Simulation summary

DFT-r2SCAN run on PbMg2O4 in No. 227 finished: magnetic moment per atom = 0.0 μB per atom